Calculated properties

| formula | space group | case | theory | result |
|---|---|---|---|---|
| wurtzite AlN | P63mc | Cd on Al's site, charge +1, spin 1, about C1 symmetry, nucleus: Al with 4 N at 1.87 to 1.89 Å, 1.89 Å from the atom with the most spin, the lower in isotropic coupling's size of 2 such | HSE06 | ²⁷Al quadrupolar coupling constant -3.64 MHz; η 0.83; ∫(ρ↑ − ρ↓) dV over the atom's Voronoi cell -0.004 electrons; spin-up minus spin-down s occupation in the atom's PAW sphere -0.002 electrons; local p-channel spin population (PAW-sphere projection) -0.004 electrons; d-orbital spin population in the atom's PAW sphere 0.003 electrons |
| sapphire (Al$_2$O$_3$) | - | zirconium–chlorine defect pair ($\mathrm{Zr_{Al}}$–$\mathrm{Cl_{O}}$), charge +1, spin 1/2, about C1 symmetry, nucleus: Al with 6 O at 1.80 to 1.99 Å, 3.18 Å from the atom with the most spin | PBEsol on HSE06 geometries | ²⁷Al quadrupolar coupling constant -4.04 MHz; ∫(ρ↑ − ρ↓) dV over the atom's Voronoi cell 0.007 electrons |